Computed values

When the gas-phase proton-transfer reaction TaBr3I2 + HI → TaBr2I3 + HBr is calculated with PW6B95-D3(BJ)//ωB97X-D3(BJ) (remark: the same calculation in ωB97M-V missed its lab check on activation energies), the activation enthalpy at 298 K (from separated reactants, singlet path) is 12.4 kJ/mol.
We ran ωB97M-V//ωB97X-D3(BJ) on the gas-phase ligand exchange NbH2F3 + SiH4 → NbH3F2 + SiH3F (remark: not checked against measurements) and found that its activation enthalpy at 298 K (from separated reactants, singlet path) is 34.5 kJ/mol.
When the gas-phase protolysis TaH3Cp2 + CH3OH → TaH2(CH3O)Cp2 + H2 is calculated with PW6B95-D3(BJ)//ωB97X-D3(BJ) (remark: the same calculation in ωB97M-V missed its lab check on activation energies), the activation enthalpy at 298 K (from separated reactants, singlet path) is 113.5 kJ/mol.
We ran r²SCAN-D4//ωB97X-D3(BJ) on the gas-phase oxidative addition of H2S to Pt(CH3)2 to form PtH(CH3)2(SH) (remark: the same calculation in ωB97M-V missed its lab check on activation energies) and found that its activation enthalpy at 298 K (from separated reactants, singlet path) is -61.1 kJ/mol.
We ran r²SCAN-D4//ωB97X-D3(BJ) on the gas-phase protolysis B(CH3)3 + CH3C(O)OH → B(CH3)2(OC(CH3)(O)) + CH4 (remark: the same calculation in ωB97M-V missed its lab check on activation energies) and found that its activation enthalpy at 298 K (from separated reactants, singlet path) is 10.8 kJ/mol.
We ran PW6B95-D3(BJ)//ωB97X-D3(BJ) on the gas-phase abstraction Mo((CH3)3CN)2(N(CH3)2)2 + CH3 → Mo((CH3)3CN)2(CH3NCH2)(N(CH3)2) + CH4 (remark: the same calculation in ωB97M-V missed its lab check on activation energies) and found that its activation enthalpy at 298 K (from separated reactants, doublet path) is 17.6 kJ/mol.
When the bimolecular gas-phase exchange TaH2I3 + SiH4 → TaH3I2 + SiH3I is calculated with CCSD(T)//ωB97X-D3(BJ) (remark: not checked against measurements; the saddle lies below the separated products; its basis overbinds saddles with such heavy atoms, so the barrier is probably too low), the activation enthalpy at 298 K (from separated reactants, singlet path) is 79.8 kJ/mol.
When the gas-phase protolysis SiH2I2 + HBr → SiH2BrI + HI is calculated with PBE0-D3(BJ)//ωB97X-D3(BJ) (remark: the same calculation in ωB97M-V missed its lab check on activation energies), the activation enthalpy at 298 K (from separated reactants, singlet path) is 125.9 kJ/mol.
We ran r²SCAN-D4//ωB97X-D3(BJ) on the gas-phase addition pathway from MoOCl4 + HBr to Mo(OH)BrCl4 (remark: not checked against measurements) and found that its activation enthalpy at 298 K (from separated reactants, singlet path) is 79.1 kJ/mol.
When the protolysis of CpRh(CO)2 by HBr in the gas phase, giving RhBr(CO)2 and cyclopentadiene is calculated with ωB97M-V//ωB97X-D3(BJ) (remark: this method missed its lab check on activation energies; a lower saddle may exist), the activation enthalpy at 298 K (from separated reactants, singlet path) is 97.5 kJ/mol.
We ran CCSD(T)//ωB97X-D3(BJ) on the gas-phase proton-transfer reaction SiF4 + CH3C(O)OH → SiF3OC(CH3)(O) + HF (remark: the same calculation in ωB97M-V missed its lab check on activation energies; the saddle lies below the separated products; part of the path wasn't followed, so the barrier may be higher) and found that its activation enthalpy at 298 K (from separated reactants, singlet path) is 46.1 kJ/mol.
When the gas-phase abstraction Al(CH3CH(CH3)O)(CH3)2 + NH2 → Al(CH3CH(CH3)O)(CH2)(CH3) + NH3 is calculated with PW6B95-D3(BJ)//ωB97X-D3(BJ) (remark: the same calculation in ωB97M-V missed its lab check on activation energies), the activation enthalpy at 298 K (from separated reactants, doublet path) is -29.3 kJ/mol.
We ran PW6B95-D3(BJ)//ωB97X-D3(BJ) on the gas-phase reaction (C5H5)Ta(CO)4 + PH3 → Ta(PH2)(CO)4 + C5H6 (remark: the same calculation in ωB97M-V missed its lab check on activation energies; the saddle lies below the separated products) and found that its activation enthalpy at 298 K (from separated reactants, singlet path) is 202.8 kJ/mol.
When gas-phase abstraction from Si(CH3)4 by atomic hydrogen to form Si(CH2)(CH3)3 and H2 is calculated with ωB97M-V//ωB97X-D3(BJ) (remark: this method missed its lab check on activation energies), the activation enthalpy at 298 K (from separated reactants, doublet path) is 36.7 kJ/mol.
We ran ωB97M-V//ωB97X-D3(BJ) on the gas-phase reaction between SiCl(CH3)3 and SiHCl yielding the insertion product CH3Si(CH3)2SiHCl2 (remark: this method missed its lab check on activation energies) and found that its activation enthalpy at 298 K (from separated reactants, singlet path) is 18.0 kJ/mol.
We ran r²SCAN-D4//ωB97X-D3(BJ) on the gas-phase oxidative addition Rh(EtCp) + HI → RhH(EtCp)I (remark: the same calculation in ωB97M-V missed its lab check on activation energies) and found that its activation enthalpy at 298 K (from separated reactants, triplet path) is -86.7 kJ/mol.
We ran PBE0-D3(BJ)//ωB97X-D3(BJ) on the gas-phase proton-transfer reaction W(NH2)3Cl2 + NH3 → W(NH2)4Cl + HCl (remark: the same calculation in ωB97M-V missed its lab check on activation energies; the saddle lies below the separated products; strong spin-orbit coupling is left out) and found that its activation enthalpy at 298 K (from separated reactants, doublet path) is 16.2 kJ/mol.
When the gas-phase protolysis Ni(CH2CHCH2)2 + CH3C(O)OH → Ni(CH2CHCH2)(CH3C(O)O) + CH3CHCH2 is calculated with ωB97M-V//ωB97X-D3(BJ) (remark: this method missed its lab check on activation energies), the activation enthalpy at 298 K (from separated reactants, singlet path) is 39.3 kJ/mol.
When the bimolecular gas-phase exchange Ta(CH3)3Cl2 + GeH4 → TaH(CH3)3Cl + GeH3Cl is calculated with r²SCAN-D4//ωB97X-D3(BJ) (remark: not checked against measurements), the activation enthalpy at 298 K (from separated reactants, singlet path) is 129.2 kJ/mol.
When the gas-phase oxidative addition of HF to PtCl2(CO)2 to form PtHCl2F(CO)2 is calculated with CCSD(T)//ωB97X-D3(BJ) (remark: the same calculation in ωB97M-V missed its lab check on activation energies; a far lower saddle may exist; its basis overbinds saddles with such heavy atoms, so the barrier is probably too low), the activation enthalpy at 298 K (from separated reactants, singlet path) is 303.3 kJ/mol.
When the gas-phase proton-transfer reaction Si(CH3)2(OCH3)2 + CH3OH → Si(CH3)(OCH3)3 + CH4 is calculated with PBE0-D3(BJ)//ωB97X-D3(BJ) (remark: the same calculation in ωB97M-V missed its lab check on activation energies), the activation enthalpy at 298 K (from separated reactants, singlet path) is 156.9 kJ/mol.
When the gas-phase ligand exchange SiBr4 + Al(N(CH3)2)3 → SiBr3N(CH3)2 + Al(N(CH3)2)2Br is calculated with ωB97M-V//ωB97X-D3(BJ) (remark: not checked against measurements), the activation enthalpy at 298 K (from separated reactants, singlet path) is 7.0 kJ/mol.
We ran CCSD(T)//ωB97X-D3(BJ) on the gas-phase oxidative addition of CH4 to Rh(CH2CHCH2)(CO)2 to form RhH(CH2CHCH2)(CH3)(CO)2 (remark: the same calculation in ωB97M-V missed its lab check on activation energies; its basis overbinds saddles with such heavy atoms, so the barrier is probably too low) and found that its activation enthalpy at 298 K (from separated reactants, singlet path) is 150.2 kJ/mol.
When the gas-phase reaction Sb(N(CH3)2)3 + AlH3 → SbH(N(CH3)2)2 + AlH2(N(CH3)2) is calculated with PW6B95-D3(BJ)//ωB97X-D3(BJ) (remark: not checked against measurements; the saddle lies below the separated products), the activation enthalpy at 298 K (from separated reactants, singlet path) is -94.5 kJ/mol.